{"compound": "VMo₃", "system": "slab model of the (010) surface, about 9 Å thick ({110} on the underlying cubic axes), with Nb for the outermost V", "method": "PBEsol", "average distance from each atom to its closest neighbor [angstrom]": 2.640, "thickness t measured between outermost atomic centres [angstrom]": 6.711, "nearest-neighbour distance from a substitution site to the rest of the slab [angstrom]": 2.726}
{"compound": "ordered Hf₁.₅Ti₀.₅Ru", "space_group": "Amm2", "method": "MS0", "remark": "doubtful: it includes the strain energy of another functional's geometry", "mixing energy relative to Hf₂Ru and Ti₂Ru in the I4/mmm structure [meV atom⁻¹]": 15.28}
{"compound": "Fr2MgS2", "space_group": "Ibam", "method": "r2SCAN", "calculated maximum gap around the Fermi energy [eV]": 2.757, "calculated highest occupied to lowest unoccupied eigenvalue gap [eV]": 2.757}
{"compound": "chalcopyrite silver aluminium selenide", "system": "Cd at the Ag position, 1 in 10", "method": "MACE-MPA-0 (machine-learned potential)", "energy of substitution [eV]": -0.06}
{"compound": "SrAg₂S₂", "space_group": "P3̄m1", "method": "PET-MAD-S 1.6 (machine-learned potential)", "ΔH_f [eV per atom]": -1.08}
{"compound": "CaCo₄Cu₃O₁₂", "space_group": "Im3̄", "system": "Ni at the Co position, 1 in 8", "method": "r2SCAN", "lattice parameter a [angstrom]": 7.145, "mean distance between the dopant and its 6 nearest neighbours [angstrom]": 1.971, "change in average atomic volume [%]": 0.128}
{"compound": "KAgRuCl₆", "space_group": "P312", "system": "neutral K self-interstitial, 27-atom cell", "method": "CAM-B3LYP", "calculated highest occupied to lowest unoccupied eigenvalue gap [eV]": 1.596, "total spin magnetic moment of the cell [μB]": 5, "largest atomic spin magnetic moment [μB]": 1.278}
{"compound": "Be₂H₃BO₅", "space_group": "P1", "system": "two-dimensional crystal, 1 layer", "method": "optPBE-vdW", "remark": "doubtful: it includes the strain energy of another functional's geometry", "ΔH_f [eV per atom]": -1.94}
{"compound": "RhCu2Al3", "space_group": "P4/mmm", "system": "Pb substituting for Al (next to 6 Al, 4 Cu and 4 Rh), 1 in 12", "method": "HSE06", "energy of substitution [eV]": 2.78}
{"compound": "Ti₂TaMn", "space_group": "P4/mmm", "method": "r2SCAN", "lattice parameter a [angstrom]": 2.987, "unit cell dimension c [angstrom]": 6.876}
{"compound": "MoNiCu₂", "space_group": "P4mm", "system": "Co at the Ni position, 1 in 8", "method": "PET-OMat-S (machine-learned potential)", "energy of substitution [eV]": 0.34}
{"compound": "GeSiS₃", "space_group": "P2₁/c", "system": "two-dimensional crystal, 1 layer", "method": "r2SCAN+rVV10", "ΔH_f [eV per atom]": -0.56}
{"compound": "BaSrZnAl", "space_group": "R3m", "method": "r2SCAN", "lattice parameter a [angstrom]": 4.525, "unit cell dimension c [angstrom]": 26.14}
{"compound": "BaBePH (112̄0)", "space_group": "P3m1", "system": "13.9 Å film", "method": "PBEsol", "VBM depth below vacuum [eV]": 3.77}
{"compound": "HfPtS4", "space_group": "P-3m1", "system": "neutral S vacancy (next to 3 Hf), 24-atom cell", "method": "rev-vdW-DF2", "remark": "doubtful: the moment doesn't fit the electron count, so bands are partly filled on this k-mesh", "total spin magnetic moment of the cell [μB]": 1.778, "largest atomic spin magnetic moment [μB]": 0.247}
{"compound": "BaAuIn₃", "space_group": "I4mm", "system": "neutral antisite Au on the In sublattice (5-fold site), 25-atom cell", "method": "HSE06", "electronic density of states near the Fermi level (within about 0.4 eV) [states/eV per atom]": 0.393}